First-principles data

- CsBrF6 (space group R-3m), +1.5% biaxial strain in the (11-20) plane: SG4 energy relative to the unstrained cell -0.320 meV/atom, mean in-plane stress, positive in tension 0.199 GPa
- InAsS (space group P21/m), uniaxial [100] strain of +0.8%: PBEsol energy relative to the unstrained cell 0.254 meV/atom, uniaxial stress, positive in tension 0.510 GPa
- ordered Ga0.5Al0.5BN2 (space group Amm2), (001) in-plane biaxial strain of -0.8%: r2SCAN energy relative to the unstrained cell 1.831 meV/atom, mean in-plane stress, positive in tension -4.090 GPa
- B19 TiPt, (001) in-plane biaxial strain of +2%: MACE-MPA-0 (machine-learned potential) energy relative to the unstrained cell 11.09 meV/atom, mean in-plane stress, positive in tension 5.426 GPa
- Cd5ZnSSe5 (space group R3), (0001) in-plane biaxial strain of +0.5%: Stillinger-Weber (force field) energy relative to the unstrained cell 0.482 meV/atom, mean in-plane stress, positive in tension 0.586 GPa
- ZrSiC2 (space group P3m1), (0001) in-plane biaxial strain of -2.4%: AM05 energy relative to the unstrained cell 11.06 meV/atom, mean in-plane stress, positive in tension -5.772 GPa
- MgZn7O8 (space group P3m1), +3% biaxial strain in the (0001) plane, other dimensions held: r2SCAN energy relative to the unstrained cell 20.85 meV/atom, mean in-plane stress, positive in tension 8.871 GPa
- body-centered cubic Mo, uniaxial [001] strain of -1.5%: PET-MAD-S 1.6 (machine-learned potential) energy relative to the unstrained cell 2.907 meV/atom, uniaxial stress, positive in tension -3.943 GPa